monoclinic CaBiO3 in P21/c, No. 14, (010) facet, 9.0 Å thick film by HSE06 => ionization energy 6.0 eV
orthorhombic Sr2Zn3 in Cmce, No. 64, (110) facet, 5.0 Å thick film by HSE06 (remark: doubtful: it includes the strain energy of another functional's geometry) => surface energy 0.5 J/m²
Cu2WO4 in P-1 by r2SCAN => formation energy -1.5 eV per atom
orthorhombic BeZn7Te8 in Amm2, No. 38, Hg_Zn defect (site 1 of 4), 1 out of 14 by r2SCAN+D3(BJ)-ATM+SOC (remark: doubtful: it includes the strain energy of another functional's geometry) => substitution energy 0.8 eV
rhombohedral Li4BaAs2 in R-3m, No. 166, (11-20) facet, 11.1 Å thick film by mBEEF => ionization energy 3.9 eV
hexagonal WMoS2Se2 in P-6m2, No. 187, vanadium dopant on a tungsten site (next to 6 S), 1 out of 6 by rVV10 => substitution energy -0.4 eV
monoclinic BaCoSO in P21/m, No. 11, La_Ba defect, 1 out of 8 by BEEF-vdW => calculated gap between filled and empty levels 0.195 eV
trigonal VTaCSi in P-3m1, No. 164, neutral Ta_i defect, 32-site supercell, all Δμ = 0 relative to the elemental phases by MS0 (remark: doubtful: it includes the strain energy of another functional's geometry) => formation energy 3.0 eV
tetragonal CaSnSe2 in P4/mmm, No. 123 by r2SCANh (remark: doubtful) => energy of mixing from SnSe and CaSe in the Fm-3m structure 2.575 meV/atom
B2 PdCu in Pm-3m, Si substituting for Pd, 1 in 16 by SevenNet-0 (machine-learned potential) => substitution energy -0.4 eV
brownmillerite Ca2Al2O5, Hg_Al defect (4-fold site), 1 out of 8 by r2SCAN+rVV10 (remark: doubtful: the moment doesn't fit the electron count, so bands are partly filled on this k-mesh) => net spin moment of the cell 0.778 μB, largest spin moment on one atom 0.126 μB
rhombohedral TiW in R3, No. 146, Ta_W defect (12-fold site), 1 out of 16 by r2SCAN => substitution energy 0.1 eV